Computed values

the reaction H2O* → OH* + H* on Ir(211) precovered with 1.6 hfac per nm², 1.82 nm² cell, hfac: hexafluoroacetylacetonate
functional: harmonic transition-state theory on r2SCAN+rVV10//rev-vdW-DF2
remark: the same calculation in rev-vdW-DF2 missed its lab check on clean surfaces' barriers; any barrier to entering the layer is left out
log₁₀ of the reaction probability per gas-surface collision at 300 °C, without blocking by the layer: -0.2

CH3CH2I* → C2H5* + I* on Ru(0001) with 1.9 chd per nm², 1.59 nm² cell, chd: 1,3-cyclohexadiene
functional: harmonic transition-state theory on optB88-vdW//rev-vdW-DF2
remark: the same calculation in rev-vdW-DF2 missed its lab check on clean surfaces' barriers; any barrier to entering the layer is left out; further bonds break past the saddle
log₁₀ of the reaction probability per gas-surface collision at 300 °C, without blocking by the layer: 0.0

the reaction HCOOH* → HCO* + OH* on Mo(321) precovered with 1.2 PhEt per nm², 1.67 nm² cell, PhEt: ethylbenzene
functional: harmonic transition-state theory on rev-vdW-DF2
remark: this method missed its lab check on clean surfaces' barriers; any barrier to entering the layer is left out
log₁₀ of the reaction probability per gas-surface collision at 300 °C, without blocking by the layer: 0.0

the reaction CH3CH(CH3)OH* → CH3C(CH3)OH* + H* on Rh(111) precovered with 3.0 PF3 per nm², 1.01 nm² cell
functional: harmonic transition-state theory on RPBE//rev-vdW-DF2
remark: any barrier to entering the layer is left out; may be too fast, as any rise to the separated fragments isn't counted
log₁₀ of the reaction probability per gas-surface collision at 300 °C, without blocking by the layer: -14.7